DFT results

Crystal & Symmetry & System & Method & Mean atomic volume [Å³ per atom] \\
\hline
Mn2Ge & P63/mmc & -0.5% biaxial strain in the (0001) plane & SevenNet-0 (machine-learned potential) & 12.7 \\
CaMgAu2Al & F222 & - & MS1 & 21.2 \\
W2SnS3Se3 & Cm & -0.8% biaxial strain in the (001) plane & HSE06+D3(BJ) & 19.3 \\
In$_{2}$GaAlSb$_{3}$As & P1 & -1% (001) biaxial strain & LDA & 28.8 \\
NiFe$_2$Si & Imm2, No. 44 & - & SevenNet-0 (machine-learned potential) & 11.1 \\
Ru$_2$VZr & P4/mmm, No. 123 & - & r²SCAN & 15.4 \\
Cu$_4$Zn$_5$ & I4/mmm, No. 139 & - & HSEsol & 12.7 \\
IrCoLaGe$_2$ & I$\bar{4}$m2, No. 119 & - & HSE & 17.8 \\
In2Ga3PAs4 & R3m & - & PET-MAD-S 1.6 (machine-learned potential) & 24.5 \\
NbNiCd & F-43m & - & TPSS & 17.6 \\
K2CdSnS4 & I-42m & at 6 GPa & GGA-PBEsol & 21.2 \\
ordered Ga$_{0.6}$Al$_{0.4}$P & R3m, No. 160 & - & GGA-PBEsol & 20.3 \\